Compound & Space group & Method & C$_{44}$ [GPa] & C$_{55}$ [GPa] & C$_{66}$ [GPa] \\
\hline
SrCa2WN4 & Pmn21 & DFT (r2SCAN) & 42.5 & 52.8 & 28.6 \\